Calculated properties

Task: estimate the rev-vdW-DF2 result for the reaction SiCH3* → CH3* + Si* on Ni-terminated δ-Ni2Si(100) (axes b < a < c) precovered with 13.4 Si per nm² (1.05 nm² cell) (remark: this method missed its lab check on clean surfaces' barriers; the surface itself rearranges).
Answer: activation energy from the adsorbed reactant 1.46 eV, reverse activation barrier from the separately adsorbed products 1.95 eV and change in transition-state energy from the clean surface, with both energies relative to the gas 1.08 eV